{"formula": "Zr₄AuGe", "sg": "P4/mcc, no. 124", "case": "Si_Ge center, 1 in 4", "xc": "BEEF-vdW", "remark": "doubtful: it includes the strain energy of another functional's geometry", "substitution energy [eV]": -0.19}
{"formula": "Cs8AgAu3Bi4", "sg": "C2/m", "xc": "PBEsol+D3", "mixing energy relative to Cs₂AuBi and Cs₂AgBi in the Cmcm structure [meV per atom]": 0.439}